Simulation summary

| crystal | space group | functional | mean density of states in a window of roughly ±0.2 eV centred on E_F [states/eV per atom] |
|---|---|---|---|
| Pd2CuZn6 | P-62m | WC | 0.258 |